DFT results

gas-phase reaction CH3CCN(CH3)CH3 → CH3CCNCH3 + CH3
functional: r²SCAN+rVV10//PBE0-D3(BJ)
ΔH_r(T = 298 K): 227.4 kJ/mol

one H substituting for O in amorphous In-Ga-Zn oxide (In:Ga:Zn = 3:1:2), charge -1, with H bonded to In at 1.70 Å, Zn at 1.81 Å, In at 2.41 Å, and 2.17 Å from the nearest O
functional: r²SCAN
remark: a learned potential made the glass; this method's wavenumbers just missed their lab check
frequency of the highest harmonic H mode: 1989 cm^-1
net Bader charge of H: -0.39 e

amorphous In-Ga-Zn-O (In:Ga:Zn = 1:3:6), O atom (neighbours Ga at 1.87 Å (which has 4 O), Zn at 1.90 Å (4 O), Zn at 1.95 Å (4 O), Zn at 2.21 Å (4 O)), defect-free, melt-quenched sample 3
functional: r²SCAN
remark: not checked against measurements; a learned potential made the glass
initial-state contribution to the O 1s binding energy shift from the average over O atoms in the defect-free film: 0.13 eV

amorphous HfO2 surface at a coverage of 6.7 OH per nm², C atom (bonded to 3 H and N; one of 6 alike) of intact adsorbed ZrCp(NMe2)3, adsorption density 0.84 nm⁻²
functional: HSE06 ΔSCF on r²SCAN+rVV10 geometries
remark: its lab check passed, but had no case like this; one small patch, and a learned potential made the glass; a bond of the surface opens
C 1s binding energy (referenced to the vacuum level of the adsorbate-free surface, calibrated to one measured line): 290.07 eV

monoanion [Te(C3H2O4)(OH)5]⁻ in water solution, octahedral, singlet, ligand bound by 1 carboxyl O; ligand, in any protonation state: malonate
functional: B3LYP-D4/C-PCM with no outer waters
distance from the Te center to the coordinated carboxyl oxygen: 2.078 Å
minimum Te–OH bond distance: 1.935 Å
longest Te–O(hydroxide) bond length: 1.972 Å

O-site H (H_O) in an amorphous InGaZnO4 model cooled at 270 K/ps, 22 sites able to capture electrons sampled, E_F − E_CBM = 0
functional: HSE06 (relaxed in HSE06)
remark: a learned potential made the glass; not checked against measurements
proportion of sites with equilibrium charge state +1: 86 %
proportion of sites with equilibrium charge state -1: 9 %
proportion of sites with equilibrium charge state 0: 5 %

H_fcc/Ru(0001) at θ_H = 1, O atom (bonded to 3 Ru of the surface; accepting an H bond from O) of reacted O3 (split into H2O2 (with H2 from the slab, on Ru) and O (on Ru)), adsorption density 0.99 nm⁻²
functional: PBEsol ΔSCF on r²SCAN+rVV10 geometries
remark: not checked against measurements; other products may be lower
O 1s binding energy shift relative to O bonded to O in gas-phase O3, after adding the work function of the adsorbate-free surface: -6.55 eV

otherwise clean Si(001)-2×1, strained by −1.5% in its plane, reaction Cl* + H* → HCl(g) (recombinative desorption) at neighbouring atoms of two dimers in one row (Si-Cl and Si-H), 2.29 nm² cell
functional: rev-vdW-DF2//r²SCAN+rVV10
remark: not checked against measurements; a state with two lone dangling bonds may have a lower, spin-polarized form
reaction energy to the separated products: 2.27 eV

bare anatase TiO2(101), ordered monolayer of the phosphonic acid C11H25O3P (R-PO(OH)2 → RPO3H* + H*, R = undecyl, H* on a surface anion)
functional: optB88-vdW on rev-vdW-DF2 geometries
remark: not checked against measurements; a small difference, which magnifies errors; at one density or more, protons moved, so the layer isn't quite the equation's product
incremental reaction energy per added molecule (3.45 → 5.17 nm⁻², negative if exothermic): -2.8 eV

single Fe atom on freestanding 1H-MoSe2 monolayer with two adjacent Se column vacancies (four Se atoms missing)
functional: HSE06+rVV10 on r²SCAN+rVV10 geometries
remark: not checked against measurements; leaving the opening costs more
permeation barrier across the sheet, referenced to the landing site: 0.25 eV
penetration barrier through the sheet from the most stable site: 0.49 eV

half-Heusler MgNiSb (F-43m)
functional: r²SCAN
unit-cell edge length a: 6.0334 Å
experimental value: a = 6.048 Å (cubic fluorite-like)

HF2⁻-induced Si–Si cleavage of SiH2(OH)-SiF3 in water (cluster model for Si), 3 additional explicit H₂O, etchant at 1 mol L⁻¹, associative reaction path
functional: LC-ωPBE-D3(BJ)/SMD//B3LYP-D4
remark: this method missed its lab check; in ωB97M-V/SMD it lies below a neighboring minimum, so is no barrier from that side
free energy of the H-transfer transition state TS4 relative to the isolated reactants at 25 °C: 4.1 kJ/mol

one adsorbed N atom on the bare (10-10) surface of AlN
functional: r²SCAN+rVV10
remark: not checked against measurements
energy change on adsorbing an isolated atom on the surface (negative if bound): -2.540 eV

Co4SnSb12 (Im-3), r2SCAN structure
functional: r²SCAN + SOC
ρ₀ × λ, isotropic constant electron mean free path: 31.9 ×10⁻¹⁶ Ω m²

α-quartz SiO2, Hf_Si-B_Si, charge -1, atom: O with 1 B at 1.46 Å and 1 Hf at 1.89 Å, 1.5 Å from the defect
functional: HSE06 ΔSCF on r²SCAN geometries
remark: such values missed their lab check
O 1s core-level binding energy shift from the defect-free crystal: -3.00 eV

a free-standing (101) film of 5 cation layers cut from tetragonal (P42/nmc) Hf0.5Zr0.5O2, indexed on a 3.6 × 3.6 × 5.2 Å cell, Hf and Zr in alternate planes, with 2 × (O replaced by 2 F) on each face per 45 Å² cell
functional: one-shot HSE06 on r²SCAN+rVV10 orbitals and geometries
remark: not checked against measurements; the k-mesh can miss a band edge
electron affinity χ referenced to the bulk CBM on the side with the higher vacuum level: 3.85 eV
E_ea relative to the bulk conduction-band edge (face with the lower vacuum energy): 3.82 eV

α-Al2O3 (R-3c), Zr on Al's site, in its lowest form at each charge
functional: HSE06
remark: not checked against measurements
defect relaxation volume for q = 0: 12.0 Å3

gaseous (tert-butylimido)tris(dimethylamido)tantalum (Ta(NtBu)(NMe2)3), Ta atom (bonded to 4 N), one molecule in free space
functional: r²SCAN ΔSCF on r²SCAN+rVV10 geometries
remark: its lab check passed, but lacked some of these elements; its calibration, in a metal, may not carry over; less sure for a transition metal in a compound
Ta 4f7/2 ionization potential (IP, relative to vacuum, aligned to one experimental line): 29.01 eV

an extra Ir atom in amorphous MoN, relaxed from the largest voids, mean over sites
functional: PBEsol on r²SCAN geometries
remark: not checked against measurements; a learned potential made the glass
E_sol vs. bulk Ir: 0.94 eV

aluminum-doped ZrO2, antipolar orthorhombic phase (Pbca), 6.25% of cation sites doped, 1.56% of oxygen sites vacant as compensation, in-plane cell vectors of the polar phase's (111) plane scaled by +2% biaxial strain, own orientation of lowest energy, one special quasi-random Zr30Al2O63 cell
functional: LDA
remark: not checked against measurements; the polar phase is strongly distorted
energy above the polar Pca2_1 film: 31.0 meV per formula unit

AbC/AcB structure of antiparallel (AP) bilayer PtSe2, registry given bottom first, anions in caps, symmetric dual-gate FET doping, electronic T = 300 K, frozen ions
functional: r²SCAN+rVV10
remark: not checked against measurements
layer-resolved hole fraction (layer 1 from the bottom, n_h = 3×10¹³ cm⁻²): 0.52
layer-resolved hole fraction (layer 2 from the bottom, n_h = 3×10¹³ cm⁻²): 0.48
layer-resolved hole fraction (layer 1 from the bottom, n_h = 1×10¹³ cm⁻²): 0.52
layer-resolved hole fraction (layer 2 from the bottom, n_h = 1×10¹³ cm⁻²): 0.48
layer-resolved hole fraction (layer 1 from the bottom, n_h = 0.3×10¹³ cm⁻²): 0.52
layer-resolved hole fraction (layer 2 from the bottom, n_h = 0.3×10¹³ cm⁻²): 0.48

AlNi (Pm-3m), pure shear stress on the (110) plane in the [1-11] direction
functional: r²SCAN
Cauchy shear stress at 21% shear strain: 7.74 GPa
Cauchy shear stress at 24.5% shear strain: 8.43 GPa
Cauchy shear stress at 28% shear strain: 9.09 GPa
Cauchy shear stress at 28.9% shear strain: 9.28 GPa
Cauchy shear stress at 29.8% shear strain: 9.37 GPa
Cauchy shear stress at 31.5% shear strain: 9.28 GPa

beta-Si3N4 (P63/m), B_i defect
functional: DD-RSH-CAM
minimum B–N interatomic distance in charge state +3: 1.44 Å
minimum B–N interatomic distance in charge state +2: 1.51 Å
minimum B–N interatomic distance in charge state -3: 1.64 Å

gas-phase EI fragmentation pathway AlH(OH2) + e⁻ → Al(OH2) + H⁺ + 2e⁻
functional: B2GP-PLYP-D3(BJ)//ωB97X-D3(BJ)
remark: not checked against measurements; a structure keeps a stray imaginary mode
E_th (thermochemical, 0 K): 16.59 eV